Computed values

Formula	Space group	Method	Result	observed
GeNb2O6	Cc	DFT (r2SCAN)	refractive index for light polarized at θ = 37° from z and φ = 180° from x 2.329; refractive index nb (E ∥ b) 2.397; refractive index for light polarized at θ = 53° from z and φ = 0° from x 2.523	-
Mg4Se3S	R3m	DFT (r2SCAN)	no 2.035; nc 2.031	-
4H-lead iodide	-	DFT (r2SCAN)	no 2.466; nc 2.156	PbI2 (P-3m1): refractive index 2.8 (at 589 nm, in the basal plane), refractive index 2.13 (at 589 nm, along c)
C12H24CaCl2N6O7	C2	DFT (r2SCAN)	refractive index for light polarized at θ = 30° from z and φ = 0° from x 1.526; refractive index nb (E ∥ b) 1.616; refractive index for light polarized at θ = 60° from z and φ = 180° from x 1.641	-
CuPt-ordered In0.5Ga0.5P	R3m	DFT (r2SCAN)	no 3.113; nc 3.122	-
SiNF	Pmn21	r²SCAN and r²SCAN+rVV10	n (E ∥ a) 1.756; refractive index nb (E ∥ b) 1.563; nc 1.733	-
Se3S2	Cc	r²SCAN and r²SCAN+rVV10	refractive index nb (E ∥ b) 1.994; refractive index for light polarized at θ = 51° from z and φ = 180° from x 2.344; refractive index for light polarized at θ = 39° from z and φ = 0° from x 2.548	-
lithium sodium carbonate	P-62m	DFT (r2SCAN)	no 1.541; nc 1.399	-